Computed values

We ran ωB97M-V with measured sublimation enthalpies on deposition of solid W from gaseous W(CH$_{3}$)$_{6}$ and N$_{2}$O by W(CH$_{3}$)$_{6}$ + 12 N$_{2}$O → W + 6 CO$_{2}$ + 9 H$_{2}$ + 12 N$_{2}$, with all other species gaseous (remark: this method missed its lab check) and found that its reaction enthalpy at 298 K is -37.62 eV.
When the reaction 5 Mo(N(CH3)2)4(g) + Si3H8(g) → Mo5Si3(s) + 14 HN(CH3)2(g) + 6 CH3NCH2(g) is calculated with ωB97M-V with measured sublimation enthalpies and rev-vdW-DF2's formation energy of the solid (remark: this method missed its lab check), the reaction enthalpy at 298 K is -9.58 eV.
We ran ωB97M-V with measured sublimation enthalpies and rev-vdW-DF2's formation energy of the solid on the reaction 2 Ni(dmap)2(g) + 13 Al(CH3)2Cl(g) → Ni2Al3(s) + 7/2 Al(dmap)(CH3)2(g) + 1/2 Al(dmap)Cl2(g) + 6 Al(CH3)Cl2(g) + 13/2 C2H2(g) + 13 H2(g) (dmap: 1-dimethylamino-2-propoxide) (remark: this method missed its lab check) and found that its reaction enthalpy at 298 K is 8.46 eV.
We ran ωB97M(2) with measured sublimation enthalpies and rev-vdW-DF2's formation energy of the solid on the reaction TiCpCl3(g) + 17 AlH(CH3)2(g) → TiAl(s) + 13 Al(CH3)3(g) + 3 AlCl(g) + 7/2 H2(g) (remark: the same calculation in ωB97M-V missed its lab check) and found that its reaction enthalpy at 298 K is -4.86 eV.
When the reaction Ni(Me-amd)2(g) + [Al(CH3)2Cl]2(g) → NiAl(s) + Al(Me-amd)Cl2(g) + CH3NC(CH3)NCH2(g) + 1/2 H2(g) + 4 CH3(g) (Me-amd: N,N'-dimethylacetamidinate) is calculated with ωB97M(2) with measured sublimation enthalpies and rev-vdW-DF2's formation energy of the solid (remark: the same calculation in ωB97M-V missed its lab check), the reaction enthalpy at 298 K is 6.53 eV.
When the reaction NiCp2(g) + SiH3CH3(g) → NiSi(s) + 5/3 CpH(g) + 2/3 CH2CHCCH(g) + 5/3 H2(g) is calculated with ωB97M(2) with measured sublimation enthalpies and rev-vdW-DF2's formation energy of the solid (remark: the same calculation in ωB97M-V missed its lab check), the reaction enthalpy at 298 K is 1.19 eV.
We ran ωB97M(2) with measured sublimation enthalpies on the reaction Mo(CH2CHCH2)Cp(CO)2(g) + 7 N2H4(g) → Mo(s) + CH3CHCH2(g) + 5 HCN(g) + 2 CO(g) + 9 NH3(g) (remark: the same calculation in ωB97M-V missed its lab check) and found that its reaction enthalpy at 298 K is -4.59 eV.
When the reaction MoI$_{4}$(g) + 10/3 SiH$_{3}$CH$_{3}$(g) → MoSi$_{2}$(s) + 4/3 SiI$_{3}$CH$_{3}$(g) + 4 H$_{2}$(g) + 2 CH$_{4}$(g) is calculated with CCSD(T) with measured sublimation enthalpies and rev-vdW-DF2's formation energy of the solid, the reaction enthalpy at 298 K is -5.19 eV.
When the reaction TiCpCl3(g) + 7/2 SiH2I2(g) → TiSi2(s) + 3/2 SiCl2(g) + 5/2 C2H2(g) + 7/2 H2(g) + 7 I(g) is calculated with CCSD(T) with measured sublimation enthalpies and rev-vdW-DF2's formation energy of the solid, the reaction enthalpy at 298 K is 19.16 eV.
We ran ωB97M(2) with measured sublimation enthalpies and rev-vdW-DF2's formation energy of the solid on the reaction 5 Ni(Me-amd)2(g) + 7/2 Al(CH3)3(g) → Ni5Al3(s) + 1/2 Al(Me-amd)(CH3)2(g) + 19/2 CH3CHNCH3(g) + 19/2 HCN(g) + 19/2 CH4(g) (Me-amd: N,N'-dimethylacetamidinate) (remark: the same calculation in ωB97M-V missed its lab check) and found that its reaction enthalpy at 298 K is 1.79 eV.
When the reaction Cu(P(CH3)3)(acac)(g) + Al(CH3)3(g) → Cu(s) + Al(acac)(CH3)2(g) + P(CH3)3(g) + CH3(g) (acac: acetylacetonate) is calculated with ωB97M(2) with measured sublimation enthalpies (remark: the same calculation in ωB97M-V missed its lab check), the reaction enthalpy at 298 K is -0.26 eV.
We ran CCSD(T) with measured sublimation enthalpies on the reaction Ru(PhEt)(chd)(g) + 5/2 CH3OH(g) → Ru(s) + 7 C2H4(g) + 5/2 CO(g) (PhEt: ethylbenzene, chd: 1,3-cyclohexadiene) and found that its reaction enthalpy at 298 K is 4.11 eV.
We ran ωB97M(2) with measured sublimation enthalpies and rev-vdW-DF2's formation energy of the solid on the reaction W((CH3)3CN)2(N(CH3)2)2(g) + 3 SiH2I2(g) → WSi2(s) + 2 CH3C(CH2)CH3(g) + 2 CH3NCH2(g) + SiI2(g) + 2 NH3(g) + 4 HI(g) (remark: the same calculation in ωB97M-V missed its lab check) and found that its reaction enthalpy at 298 K is 5.52 eV.
We ran ωB97M(2) with measured sublimation enthalpies and rev-vdW-DF2's formation energy of the solid on the reaction Ru(C6H6)(chd)(g) + 6 Al(C2H5)3(g) → RuAl6(s) + 2 C6H6(g) + 9 C2H4(g) + 9 C2H6(g) + H2(g) (chd: 1,3-cyclohexadiene) (remark: the same calculation in ωB97M-V missed its lab check) and found that its reaction enthalpy at 298 K is -1.15 eV.
When the reaction Ir(hfac)(CO)2(g) + 9/7 (CH3)3CNH2(g) → Ir(s) + 24/7 C2H2(g) + 9/7 HCN(g) + 4 CO(g) + 1/2 H2(g) + 6 HF(g) (hfac: hexafluoroacetylacetonate) is calculated with CCSD(T) with measured sublimation enthalpies, the reaction enthalpy at 298 K is 9.52 eV.
When the gas-to-solid reaction forming one Pt(s) from Pt(CH$_{3}$)$_{2}$(CO)$_{2}$(g) and 1/2 CH$_{3}$OH(g), with 5/2 CO(g) and 2 CH$_{4}$(g) as by-products is calculated with ωB97M(2) with measured sublimation enthalpies (remark: the same calculation in ωB97M-V missed its lab check), the reaction enthalpy at 298 K is -0.83 eV.
We ran ωB97M(2) with measured sublimation enthalpies on the reaction Co(tmeda)Cl2(g) + chd(g) → Co(s) + tmeda(g) + C6H6(g) + 2 HCl(g) (chd: 1,3-cyclohexadiene, tmeda: tetramethylethylenediamine) (remark: the same calculation in ωB97M-V missed its lab check) and found that its reaction enthalpy at 298 K is 1.30 eV.
We ran ωB97M-V with measured sublimation enthalpies and rev-vdW-DF2's formation energy of the solid on the overall reaction 5 Ti(C$_{6}$H$_{6}$)$_{2}$(g) + 9 SiH$_{2}$I$_{2}$(g) → Ti$_{5}$Si$_{3}$(s) + 10 C$_{6}$H$_{6}$(g) + 6 SiHI$_{3}$(g) + 6 H$_{2}$(g) (remark: this method missed its lab check) and found that its reaction enthalpy at 298 K is -10.71 eV.
When the reaction ScCp3(g) + 3 Al(C2H5)3(g) → Al3Sc(s) + 3 CpH(g) + 9 C2H4(g) + 3 H2(g) is calculated with CCSD(T) with measured sublimation enthalpies and rev-vdW-DF2's formation energy of the solid, the reaction enthalpy at 298 K is 8.59 eV.
We ran ωB97M(2) with measured sublimation enthalpies and rev-vdW-DF2's formation energy of the solid on the net reaction CoH(PF$_{3}$)$_{4}$ (gas) + 4 SiH$_{3}$Cl (gas) ⟶ CoSi$_{2}$ (solid) + 4 PF$_{3}$ (gas) + 2 SiCl$_{2}$ (gas) + 13/2 H$_{2}$ (gas) (remark: the same calculation in ωB97M-V missed its lab check) and found that its reaction enthalpy at 298 K is 5.20 eV.
When the reaction Ni(acac)2(g) + 6 HCOOH(g) → Ni(s) + 16 CO(g) + 13 H2(g) (acac: acetylacetonate) is calculated with ωB97M(2) with measured sublimation enthalpies (remark: the same calculation in ωB97M-V missed its lab check), the reaction enthalpy at 298 K is 13.57 eV.
When the reaction 2 Ni(Me-amd)2(g) + SiH3CH3(g) → Ni2Si(s) + 4 CH3NC(CH3)NCH2(g) + 7/2 H2(g) + CH3(g) (Me-amd: N,N'-dimethylacetamidinate) is calculated with ωB97M-V with measured sublimation enthalpies and rev-vdW-DF2's formation energy of the solid (remark: this method missed its lab check), the reaction enthalpy at 298 K is 3.08 eV.
We ran ωB97M-V with measured sublimation enthalpies and rev-vdW-DF2's formation energy of the solid on the reaction Ti(N(CH3)2)4(g) + 3 AlH3(N(CH3)3)(g) → Al3Ti(s) + 3 N(CH3)3(g) + 4 CH3NCH2(g) + 13/2 H2(g) (remark: this method missed its lab check) and found that its reaction enthalpy at 298 K is 4.27 eV.
When the reaction 3 MoBr4(g) + SiHCl3(g) + 11/2 H2(g) → Mo3Si(s) + 3/2 Br2(g) + 9 HBr(g) + 3 HCl(g) is calculated with ωB97M-V with measured sublimation enthalpies and rev-vdW-DF2's formation energy of the solid (remark: this method missed its lab check), the reaction enthalpy at 298 K is 1.69 eV.
When the reaction ScCp3(g) + 5/2 SiH2Cl2(g) → ScSi(s) + 3 CpH(g) + 3/2 SiHCl3(g) + 1/2 HCl(g) is calculated with ωB97M(2) with measured sublimation enthalpies and rev-vdW-DF2's formation energy of the solid (remark: the same calculation in ωB97M-V missed its lab check), the reaction enthalpy at 298 K is 1.94 eV.
When the reaction Ni(CH2CHCH2)Cp(g) + 5/2 SiH2Cl2(g) → NiSi2(s) + CpH(g) + 1/2 SiCl2(g) + 3/2 C2H2(g) + H2(g) + 4 HCl(g) is calculated with ωB97M(2) with measured sublimation enthalpies and rev-vdW-DF2's formation energy of the solid (remark: the same calculation in ωB97M-V missed its lab check), the reaction enthalpy at 298 K is 6.38 eV.
We ran CCSD(T) with measured sublimation enthalpies and rev-vdW-DF2's formation energy of the solid on the reaction 31 NiCp(NO)(g) + 31 SiHCl3(g) + 105 H2(g) → Ni31Si12(s) + 31 CpH(g) + 19 SiCl2(g) + 55 HCl(g) + 31 NH3(g) + 31 H2O(g) and found that its reaction enthalpy at 298 K is -47.14 eV.
When the reaction 13 Al(CH3CH(CH2)CH3)3(g) + 9/2 [Cu(Me-amd)]2(g) → Cu9Al4(s) + 9 Al(CH3CH(CH2)CH3)2(Me-amd)(g) + 21 CH3C(CH2)CH3(g) + 21/2 H2(g) (Me-amd: N,N'-dimethylacetamidinate) is calculated with CCSD(T) with measured sublimation enthalpies and rev-vdW-DF2's formation energy of the solid, the reaction enthalpy at 298 K is -4.26 eV.
We ran CCSD(T) with measured sublimation enthalpies and rev-vdW-DF2's formation energy of the solid on the reaction Ru(CO)4(g) + Al(CH3)3(g) → RuAl(s) + 3/2 C2H6(g) + 4 CO(g) and found that its reaction enthalpy at 298 K is -1.45 eV.
We ran ωB97M(2) with measured sublimation enthalpies and rev-vdW-DF2's formation energy of the solid on the reaction Ni(acac)2(g) + 5 Al(CH3)3(g) + 2 H2(g) → NiAl3(s) + 2 AlH2(acac)(g) + 15 CH3(g) (acac: acetylacetonate) (remark: the same calculation in ωB97M-V missed its lab check) and found that its reaction enthalpy at 298 K is 22.27 eV.
When the reaction Ti(N(CH3)2)3Cp(g) + 6 H2(g) → Ti(s) + 3 HCN(g) + 8 CH4(g) is calculated with ωB97M(2) with measured sublimation enthalpies (remark: the same calculation in ωB97M-V missed its lab check), the reaction enthalpy at 298 K is -0.83 eV.
We ran ωB97M-V with measured sublimation enthalpies on the reaction Rh(MeCp)(chd)(g) + 3/2 O3(g) → Rh(s) + cyclo[C(CH2)CHCHCHCH](g) + C6H6(g) + 3/2 O2(g) + 3/2 H2O(g) (chd: 1,3-cyclohexadiene) (remark: this method missed its lab check) and found that its reaction enthalpy at 298 K is -5.94 eV.